r2SCAN+D3(BJ) gives a Cu substitutional on Zn in ZnAl2Se3Te in P1 (1 out of 5) (remark: doubtful: it includes the strain energy of another functional's geometry) a substitution energy of 1.69 eV.

r2SCAN predicts that a Sn substitutional on Al in HfCu2Al in P6_3/mmc (1 out of 8) has a substitution energy of 0.52 eV.

LDA predicts that As substituting for S in ZnGa2S4 in P-42m (1 in 16) (remark: doubtful: it includes the strain energy of another functional's geometry) has a substitution energy of 2.33 eV.

PBEsol gives a Li substitutional on Ag in chalcopyrite AgGaTe2 (1 out of 8) a substitution energy of -1.43 eV.

OFR2 predicts that B substituting for C (site 1 of 2) in ZrTi5C6 in C2/m (1 in 18) (remark: doubtful: it includes the strain energy of another functional's geometry) has a substitution energy of 1.21 eV.

HSE06 predicts that a Bi substitutional on Pd in Pd3In in Pm-3m (1 out of 24) has a substitution energy of -0.68 eV.

HSE06 predicts that Cl substituting for Te in Cu2ZnAlTe4 in I-42m (1 in 16) has a substitution energy of -1.22 eV.

PBEsol predicts that an Ag substitutional on Pt in tetragonal PtS (1 out of 16) has a substitution energy of 1.18 eV.

SOGGA gives a Hf substitutional on Nb in NbNiB in P-62m (1 out of 9) (remark: doubtful: it includes the strain energy of another functional's geometry) a substitution energy of -0.23 eV.

PBEsol predicts that a Pb substitutional on Al (site 2 of 3) in CoAl5 in P-3m1 (1 out of 20) has a substitution energy of 2.05 eV.

PBEsol predicts that P substituting for Sb (4-fold site) in Ba2Cu4AsSb3 in C222 (1 in 9) has a substitution energy of -0.18 eV.

PET-OMat-S (machine-learned potential) predicts that Au substituting for Al in rhombohedral BiAlO3 in R3c (1 in 8) has a substitution energy of 9.71 eV.

PBEsol predicts that a Br substitutional on Se (site 1 of 2) in MgAg2SiSSe3 in Cm (1 out of 12) has a substitution energy of 0.68 eV.

SCAN+rVV10 predicts that a Bi substitutional in black P (1 out of 24) (remark: doubtful: it includes the strain energy of another functional's geometry) has a substitution energy of 0.84 eV.

MS-B86bl gives Pd substituting for Mn in Mn2AlB2 MAB phase in Cmmm (1 in 10) (remark: doubtful: it includes the strain energy of another functional's geometry) a substitution energy of 1.31 eV.

PBEsol gives Pb substituting for Al in RhCuAl2 in Fm-3m (1 in 16) a substitution energy of 2.80 eV.

r2SCAN+rVV10 predicts that a Te substitutional on S (site 5 of 5) in MgZn7S5Se3 in P3m1 (1 out of 15) (remark: doubtful: it includes the strain energy of another functional's geometry) has a substitution energy of 1.24 eV.

r2SCAN+SOC predicts that a P substitutional on S (site 3 of 3) in Ta2WS5Se in Cm (1 out of 20) (remark: doubtful: it includes the strain energy of another functional's geometry) has a substitution energy of 2.03 eV.

r2SCAN gives a Ni substitutional on Cr in Ca2CrTaO6 in C2/m (1 out of 4) (remark: not the ground state) a substitution energy of 3.86 eV.

r2SCAN+rVV10 gives a Pt substitutional on Ni in Rb2NiBr4Cl2 in I4/mmm (1 out of 4) a substitution energy of -0.49 eV.

PBEsol predicts that an Y substitutional on Mo in MoAl5 in C2/c (1 out of 6) has a substitution energy of 1.22 eV.

PET-OMAD-S (machine-learned potential) gives Bi substituting for Ti (site 1 of 2) in gamma-Ti3O5 in C2/c (1 in 12) a substitution energy of 5.40 eV.

PET-OMat-S (machine-learned potential) predicts that Fe substituting for Mo in beta-MoB2 in R-3m (1 in 8) has a substitution energy of 1.30 eV.

PBEsol predicts that N substituting for O in Ra2ScPtO6 in Fm-3m (1 in 24) has a substitution energy of 3.95 eV.